Task: estimate the r2SCAN+rVV10 result for LaScSb (I4/mmm).
Answer: density ρ 5.91 g/cm3, atomization energy per atom 4.79 eV per atom and DOS(EF) 0.698 per eV per atom

Q: What does r2SCAN meta-GGA give for cubic TbPo (Fm-3m)?
A: The density ρ is 9.63 g/cm3, the decomposition energy (negative if stable) is 67 meV atom⁻¹ and the DOS(EF) is 0.64 per eV per atom.

Q: What does r2SCAN meta-GGA give for Li3(NH2)2Br (Immm)?
A: The density ρ is 1.91 g/cm3, the decomposition energy (negative if stable) is 41 meV atom⁻¹ and the atomization energy per atom is 3.26 eV per atom.

Q: What does r2SCAN meta-GGA give for orthorhombic NaBa2H2I3 (Imm2)?
A: The density ρ is 4.19 g/cm3 and the atomization energy per atom is 3.07 eV per atom.

Task: estimate the r2SCAN meta-GGA result for hexagonal YGaAl intermetallic (P-6m2).
Answer: density ρ 4.80 g/cm3, decomposition energy (negative if stable) 20 meV atom⁻¹, atomization energy per atom 4.17 eV per atom and DOS(EF) 0.40 per eV per atom

Q: What does r2SCAN+rVV10 give for orthorhombic CdSnAsP (I212121)?
A: The density ρ is 5.27 g/cm3, the decomposition energy (negative if stable) is 4 meV atom⁻¹ and the atomization energy per atom is 3.02 eV per atom.

Q: What does r2SCAN meta-GGA give for tetragonal cesium silver antimonide CsAg2Sb2 (I4/mmm)?
A: The density ρ is 6.74 g/cm3, the atomization energy per atom is 2.51 eV per atom and the DOS(EF) is 0.345 per eV per atom.

Task: estimate the r2SCAN meta-GGA result for orthorhombic Y(CO3)(OH) (Fdd2).
Answer: density ρ 3.80 g/cm3, decomposition energy (negative if stable) 45 meV atom⁻¹ and atomization energy per atom 5.93 eV per atom

Task: estimate the r2SCAN+D4 result for Si4OCl4 (Amm2).
Answer: density ρ 1.92 g/cm3 and decomposition energy (negative if stable) 227 meV atom⁻¹

Q: What does r2SCAN meta-GGA give for rock-salt SrS (Fm-3m)?
A: The density ρ is 3.60 g/cm3 and the decomposition energy (negative if stable) is -390 meV atom⁻¹.
In the lab, it shows a density of 3.65 g/cm³.

Task: estimate the r2SCAN meta-GGA result for tetragonal cesium rubidium aluminum fluoride CsRb2AlF6 (P4/nmm).
Answer: density ρ 4.13 g/cm3, decomposition energy (negative if stable) 7 meV atom⁻¹ and atomization energy per atom 4.53 eV per atom

Task: estimate the r2SCAN meta-GGA result for tetragonal diniobium nitride (I41/amd).
Answer: density ρ 8.31 g/cm3, atomization energy per atom 6.84 eV per atom and DOS(EF) 0.435 per eV per atom
When Nb2N (hexagonal close-packed, P63/mmc) is measured, the density is 8.08 g/cm³ (pycnometry).

Task: estimate the r2SCAN meta-GGA result for tetragonal rubidium titanium fluoride RbTiF5 (P4/m).
Answer: density ρ 3.08 g/cm3, decomposition energy (negative if stable) 29 meV atom⁻¹ and atomization energy per atom 4.97 eV per atom

Q: What does r2SCAN meta-GGA give for rhombohedral Ba6WO6(O2)3 (R-3)?
A: The density ρ is 5.78 g/cm3, the decomposition energy (negative if stable) is 141 meV atom⁻¹ and the atomization energy per atom is 5.25 eV per atom.

Q: What does r2SCAN+rVV10 give for trigonal PdHfSe2S2 (P-3m1)?
A: The density ρ is 6.30 g/cm3, the decomposition energy (negative if stable) is 22 meV atom⁻¹ and the atomization energy per atom is 4.82 eV per atom.

Task: estimate the r2SCAN meta-GGA result for tetragonal strontium lanthanum fluoride Sr2LaF7 (I4).
Answer: density ρ 4.95 g/cm3, decomposition energy (negative if stable) 15 meV atom⁻¹ and atomization energy per atom 5.70 eV per atom